Crystal, Symmetry, Case, Functional, Remark, Result
a-In–Ga–Zn–O with cation ratio In:Ga:Zn = 1:2:1, -, "O atom (bonded to 1 Ga and 2 Zn; 3.16 Å from the defect) at an O vacancy (charge +2; the missing O was bonded to 1 In and 2 Ga; nearest metals Ga at 2.0 Å, In at 2.4 Å, Ga at 3.0 Å, Ga at 3.1 Å and Ga at 3.2 Å)", r²SCAN, such values missed their lab check; a learned potential made the glass, C_Q (e²qQ/h) of ¹⁷O 3.99 MHz; quadrupolar asymmetry parameter η_Q 0.82
Si–H bond cleavage in SiH2(OH)-H by F⁻ in aqueous solution, -, "with 3 extra explicit water molecules and 1 M etchant, via an associative route", DLPNO-CCSD(T)/CBS//B3LYP-D4 plus ωB97M-V/SMD solvation, this method missed its lab check, "effective activation Gibbs energy at 25 °C (maximum rise above the lowest preceding minimum, reactants included) 94.4 kJ mol⁻¹; log10 of the Eyring rate constant per bond (s⁻¹) at 25 °C and 1 M etchant -3.7"
ZrC (zirconium(IV) carbide), "Fm-3m, No. 225", "gold impurity atoms dissolved, rich limits from the elemental reference phases or the onset of spontaneous vacancy formation, neglecting secondary compound phases", RPBE on r2SCAN geometries, not checked against measurements, "equilibrium E_a for interstitial diffusion from the ground-state site, Zr-rich 6.83 eV; equilibrium E_a for interstitial diffusion from the ground-state site, C-rich 5.95 eV"
free-standing (001) slab of polar orthorhombic (Pca21) ZrO2 with 8 cation layers, -, "spontaneous polarization along c, (1×2) supercell, 1 O²⁻/53 Å² shifted from the − face to the + face", one-shot HSE06 on r2SCAN+rVV10 orbitals and geometries, "not checked against measurements; rough, as the bare film leaves this phase", total-energy difference from the pristine slab per charge pair introduced at the surfaces (negative = stabilizing) 3.361 eV
bare Co(0001), -, "O atom (bonded to H and C) of intact adsorbed EtCOOH, coverage 1.19 per nm²", r2SCAN on r2SCAN+rVV10 geometries, -, "ground-state partial charge on O from Bader analysis -1.23 e; Bader charge on core-ionised O, counting the hole's positive charge -0.80 e; increase in the adsorbate's Bader electron population with the core hole (an overestimate of the charge transfer) 0.79"
4H-SiC, P63mc, "B on Si's site next to S on C's site, 4H polytype, charge +1, on the Si site with 4 C at 1.88 to 1.89 Å and the C site with 4 Si at 1.88 to 1.90 Å", r²SCAN, -, mean Bader charge per atom for 2 C atoms lying 3.9 Å from the defect center -2.73 e; mean Bader charge per atom for 2 C atoms lying 4.1 Å from the defect center -2.73 e
"thermal ALD of MoSi2 on Mo/Si-terminated tetragonal MoSi2(110) from Mo(C6H6)2, then SiH2I2", -, "doses: 10 Pa for 2 s then 100 Pa for 10 s, with 5 s purges", a mean-field microkinetic model on optB88-vdW//rev-vdW-DF2 (worse than guessing on published processes), "this model missed its lab check; the model has no sink for the precursor's carbon, so any that stays limits growth; no growth of MoSi2; that may be false, as this functional puts deposition too far uphill", net number of Mo atoms deposited per unit area per cycle at 100 °C 0.00 atoms/nm²; net number of Si atoms deposited per unit area per cycle at 100 °C 0.00 atoms/nm²
reaction Si2Cl6* → 2 SiCl3* on Si-terminated C54-TiSi2(111) precovered with 3.3 (Cp) per nm², -, 1.82 nm² surface supercell, harmonic transition-state theory on optB88-vdW//rev-vdW-DF2, "the same calculation in rev-vdW-DF2 missed its lab check on clean surfaces' barriers; only an estimate, as no saddle converged; may be too fast, as any rise to the separated fragments isn't counted", log10 of the forward rate coefficient in s⁻¹ at 200 °C -8.6; log10 of the forward rate coefficient in s⁻¹ at 300 °C -4.6; log10 of the forward rate coefficient in s⁻¹ at 400 °C -1.7; log10 of the unblocked reaction probability per gas-surface encounter at 300 °C (no blocking by the layer) -14.9
C, Fd-3m, "O on C's site next to Sn on C's site, in its lowest form at each charge", HSE, -, "hydrostatic strain-induced shift in formation energy for charge state q = 0 at ΔV/V = -1.5% 788 meV; hydrostatic strain-induced shift in formation energy for charge state q = 0 at ΔV/V = +1.5% -770 meV; strain-induced change in formation energy of the defect in charge state 0, most favourable orientation, (001) biaxial strain of -2% 1181 meV; strain-induced change in formation energy of the defect in charge state 0, most favourable orientation, (001) biaxial strain of +2% -2114 meV; formation energy at -1% strain under [110] uniaxial stress relative to the unstrained crystal, charge state 0, energetically most favourable orientation 182 meV; formation energy at +1% strain under [110] uniaxial stress relative to the unstrained crystal, charge state 0, energetically most favourable orientation -628 meV"
a-In2O3, -, "O atom (bonded to 3 In; 3.14 Å from the defect) at an O vacancy holding one H (charge +1; as H on metal; the missing O was bonded to 4 In; nearest metals In at 2.0 Å, In at 2.3 Å, In at 2.4 Å, In at 2.8 Å and In at 4.0 Å)", HSE06 on r2SCAN geometries, such values missed their lab check; a learned potential made the glass, C_Q (e²qQ/h) of ¹⁷O 5.91 MHz
"AlN:Be,Ge (25 and 25 cat%, respectively), layered hexagonal structure with the layers fixed flat", -, "zero stress, one Al24Be12Ge12N48 special quasirandom structure (SQS)", r²SCAN, the same calculation in HSE06 missed its lab check, theoretical energy gap (counting any defect levels) 1.5 eV
amorphous indium gallium oxide with an atomic In:Ga ratio of 1:1, -, "O atom (bonded to 2 In; 3.64 Å from the defect) at an O vacancy with one H 2.5 Å away (charge -1; as H on metal; the missing O was bonded to 3 In; the metals nearest to the vacant site are In at 1.6 Å, In at 1.9 Å, In at 2.2 Å, Ga at 3.2 Å and In at 3.5 Å)", HSE06 on r2SCAN geometries, "such values missed their lab check; a learned potential made the glass; metals trap two of the electrons, and in HSE06 such forms are almost never as stable as charge +1", C_Q (e²qQ/h) of ¹⁷O 5.81 MHz
gaseous LiBr, -, name: lithium bromide, G0W0@ωB97X-D3(BJ)//ωB97X-D3(BJ), not checked against measurements, "IE of occupied level 2, numbered from the top with degenerate levels merged 10.0 eV; IE of occupied level 3, numbered from the top with degenerate levels merged 22.0 eV"
reaction Ir(C2H4)2(Cp)* → Ir(C2H4)(Cp)* + C2H4* on Ir(211) precovered with 7.7 CO per nm², -, 1.82 nm² surface supercell, harmonic transition-state theory on rev-vdW-DF2, "this method missed its lab check on clean surfaces' barriers; any barrier to entering the layer is left out; may be too fast, as any rise to the separated fragments isn't counted", log10 of the unblocked reaction probability per gas-surface encounter at 300 °C (no blocking by the layer) 0.0
a-In–Ga–Zn–O with cation ratio In:Ga:Zn = 3:1:1, -, "O atom (bonded to 3 In and 1 Ga at 1.84 to 2.48 Å), defect-free quenched configuration #5", HSE06 on r2SCAN geometries, such values missed their lab check; a learned potential made the glass, C_Q (e²qQ/h) of ¹⁷O 3.46 MHz
SiO2 on Si0.75Ge0.25(001) strained to Si, -, Si atom (bonded to 4 O at 1.61 to 1.63 Å; 5.2 Å from the defect's centre; 1.4 Å into the amorphous SiO2 from the interface) at interstitial H (charge 0; spin moment 1 μB; 0.9 Å into the amorphous SiO2 from the interface) in a stack, PBEsol ΔSCF on HSE06 geometries, atoms' shifts narrowly missed their lab check; one small model of the interface; the alloy is an ordered stand-in; the frozen core made Si's shifts 12% too large in test molecules, "Si 2p chemical shift due to initial-state effects, relative to the same atom in the defect-free system -0.02 eV; ΔE_B^final(Si 2p), screening term only, vs. the same atom without the defect -0.02 eV"
vacuum-separated Hf0.5Zr0.5O2 (111) slab containing 8 cation planes and constructed from the nonpolar orthorhombic structure (space group Pbcn), -, "indexing cell: 4.9 × 5.7 × 5.2 Å, cation order: alternating Hf/Zr planes, adsorbates: none", PBEsol on r2SCAN+rVV10 geometries, not checked against measurements; it may have no barrier to the lower form; only metastable, specific surface energy (mean of both faces) 1.3 J/m2; relative energy ΔE referenced to monoclinic P21/c bulk 391.7 meV per cation; absolute value of the vacuum-level discontinuity across the film 0.23 eV
In vacancy near the interface of In0.5Ga0.5As strained in-plane to the InP(001) lattice, -, "in the InP, 0.8 Å away from interface 1, site bonded to 2 arsenic and 2 phosphorus atoms", HSE, one site in one model; the defect moves or rebonds away from this site; this method missed its lab check, "isotropic part of the 115In hyperfine tensor at the atom with the largest spin, charge state +2 1381.7 MHz"
aqueous hydrolytic cleavage of the Si-O bond of SiF3-OSiH3 (SiO2 cluster model) with acetic acid assistance, -, "with 3 extra explicit water molecules and 1 M etchant, via an associative route", ωB97M-V/C-PCM//B3LYP-D4, this method missed its lab check, "ΔG of the reactant complex vs. separated reactants (25 °C) 28.1 kJ mol⁻¹; G_rel of the 1st intermediate (adduct, T = 25 °C, referenced to separated reactants) 21.1 kJ mol⁻¹; ΔG‡(TS2) with respect to the separated reactants for Si–O bond formation at 25 °C 38.2 kJ mol⁻¹; Gibbs free energy change from the separated reactants to the second intermediate, an adduct, at 25 °C 14.5 kJ mol⁻¹; TS3 Gibbs energy vs. free reactants (2 H transfers, 25 °C) 30.8 kJ mol⁻¹; ΔG(separated reactants → adduct IM3) at 25 °C 27.3 kJ mol⁻¹"
an extra Zr atom in amorphous Si3N4, -, "charge +1, mean over cells' lowest sites", r²SCAN, this method missed its lab check; a learned potential made the glass; the guest binds to a flaw of the glass in some cells; an electronic state is unsure, shortest Zr–X distance (X = any atom) 2.13 angstrom
Mo_4 on single-layer MoTe2, -, -, r2SCAN+rVV10, "this method missed its lab check; reactions weren't searched for, so a lower one may exist", energy difference E(surface bonds broken) − E(lowest intact form) -8.82 eV
zinc-blende Si0.5Ge0.5, -, "zinc at an interstitial site (Zn_i), an ordered alloy, charge +1, spin 1/2, about Td symmetry, nucleus: Zn with 4 Si at 2.50 Å and 6 Ge at 2.83 Å, part of the defect and with the most spin", DD-PBE0 on HSE06 geometries, -, ⁶⁷Zn quadrupolar coupling constant C_Q 0.00 MHz; net unpaired spin inside the atomic Voronoi polyhedron 0.200 electrons
transition state of the gas-phase protolysis Pt(MeCp)(CH3)3 + HBr → Pt(MeCp)(CH3)2Br + CH4, -, step 1 of 2 along the singlet reaction coordinate, ωB97X-D3(BJ), -, length of the Pt–C bond that is cleaved in the reaction 2.25 angstrom; Pt-C MBO (bond broken on reaction) 0.59; length of the H–Br bond that is cleaved in the reaction 1.96 angstrom; H-Br MBO (bond broken on reaction) 0.41; platinum–bromine distance for the bond that the reaction forms 3.49 angstrom; Mayer bond order of the Pt–Br bond formed in the reaction 0.12
Ni3Al (trinickel aluminide), "Pm-3m, No. 221", "migration of the nitrogen interstitial, at 1 bar N2, assuming a dilute solution and no compound formation", PBEsol + harmonic transition-state theory on rescaled r2SCAN geometries and vibrations, "not checked against measurements; run without spin, though r2SCAN would give the crystal moments; beyond the dilute limit, so only a formal value", base-10 logarithm of the permeability in atoms per meter per second at 100 °C -6.5; base-10 logarithm of the permeability in atoms per meter per second at 400 °C 4.6
gas-phase ligand exchange between ZrF4 and BCl3 to form ZrClF3 and BCl2F, -, -, CCSD(T)//ωB97X-D3(BJ), "not checked against measurements; its basis overbinds saddles with such heavy atoms, so the barrier is probably too low", H(TS) − ΣH(isolated starting reactants) at 298 K for step 2 of 2 on the singlet path -41.9 kJ mol⁻¹
amorphous SiO2 surface at a coverage of 4.1 OH per nm², -, "C atom (in a molecule with no bond to the surface; bonded to 3 H and Si; one of 2 alike) of intact adsorbed SiMe2Cl2, 0.69 nm⁻² coverage", HSE06 ΔSCF on r2SCAN+rVV10 geometries, "its lab check passed, but had no case like this; one small patch, and a learned potential made the glass; the surface is metastable, as it has a lower form", "E_B(C 1s) (adsorbate-free surface E_vac = 0, calibrated to one experimental line) 289.96 eV"
gas-phase ligand exchange between Nb(C2H5)F4 and Zn(C2H5)2 to form Nb(C2H5)2F3 and Zn(C2H5)F, -, -, ωB97X-D3(BJ), -, "d(Zn–F) of the new bond in the second product 1.76 angstrom; second-product Mayer bond order for the newly created Zn–F bond 0.79; q(Zn) (Hirshfeld, second product) 0.56 e"
HF2⁻/NH4⁺ etching of the Si-H bond of the SiH(GeH3)2-H cluster (model for SiGe) in water, -, "associative reaction path, 1 M etchant as a preformed complex, 3 added explicit waters", r2SCAN-D4/SMD//B3LYP-D4, this method missed its lab check, "ΔG of the reactant complex vs. separated reactants (25 °C) 27.8 kJ mol⁻¹; ΔG‡(TS1) relative to separated reactants (Si–F formation + 2 H transfers, 25 °C) 71.4 kJ mol⁻¹; Gibbs free energy of the intermediate (adduct) relative to the separated reactants at 25 °C 59.1 kJ mol⁻¹; ΔG‡ of TS2 (Si–H scission with H transfer, 25 °C) measured from the separated reactants 73.2 kJ mol⁻¹; free energy of the product complex with respect to the isolated reactants at 25 °C -37.5 kJ mol⁻¹"
AlH(CH3)2 adsorbate on the Al termination of Al3Ti(110) with an existing CH3CH(CH3)O adlayer (3.6 CH3CH(CH3)O nm⁻²), -, 1.4 nm² surface supercell, optB88-vdW//rev-vdW-DF2, "the same calculation in rev-vdW-DF2 missed its lab check on clean surfaces; the layer rearranges into a higher form than its reference, and a lower one may exist; an adsorbed state may be short-lived; it binds differently on the clean surface", "change in adsorbate binding energy from the clean surface (positive = weakened, negative = strengthened) 0.48 eV"
β-Si3N4(0001) with 6.0 NH2 and 6.0 NH per nm², -, "band of the rock of CH3 bonded to Si (the higher in wavenumber of 2 such; 2 modes per cell) at the reacting site after the step N-H* + SiMe3(NMe2) → N-SiMe2(NMe2)* + CH4, 1.5 nm² cell", GGA-PBEsol, not checked against measurements; the product may have lower forms, infrared band strength per cell for out-of-plane polarisation 22 km/mol
a-In–Ga–Zn–O with cation ratio In:Ga:Zn = 5:1:3, -, "O atom (bonded to 1 In, 1 Ga and 2 Zn; 3.50 Å from the defect) at interstitial H (charge -1; as H on metal; nearest metals In at 1.8 Å, In at 1.9 Å, Zn at 2.8 Å, Ga at 2.9 Å and Zn at 3.2 Å)", LAK on r2SCAN geometries, such values missed their lab check; a learned potential made the glass; usually not the lowest form at this charge, C_Q (e²qQ/h) of ¹⁷O 2.08 MHz
"MgZnO2, Pmc2₁ phase, with 6.25% of Zn replaced by W (1.3 × 10^21 cm^-3)", -, "ordered alloy, periodic array of neutral dopants, at the undoped r2SCAN lattice, site symmetry 1, no spin-orbit coupling", r²SCAN, "not checked against measurements; another form is close in energy, and other methods may prefer it", "⟨E⟩ − E_VBM of the lowest minority-spin W d conduction-band level 4.17 eV; bottom of the lowest minority-spin W d level in the conduction band, above the valence band edge 3.63 eV; E_top − E_VBM of the lowest minority-spin W d resonance in the conduction band 4.48 eV; occupancy of the lowest-energy minority-spin W d-like state in the CB 0.0 %; tungsten share of the lowest minority-spin W d band in the conduction band 66 %"